[r2SCAN molecular dynamics] Si(100)-2×1 fully covered by Cl-Si-Si-Cl dimers, one impact of a neutral 50 eV Ar atom, incident at 55° from the normal, on a line that passes 0.91 Å from Cl 1.9 Å above the top and 1.65 Å from Si 1.2 Å below the top, slab at 0 K, depths below the host's highest atom, negative above it (remark: one trajectory, not a mean): depth of the projectile (at 0.8 fs) = -5.57 Å, depth of the projectile (at 5 fs) = -5.20 Å, depth of the projectile (at 9.2 fs) = -4.83 Å, depth of the projectile (at 13.4 fs) = -4.45 Å, depth of the projectile (at 17.6 fs) = -4.08 Å, depth of the projectile (at 21.7 fs) = -3.71 Å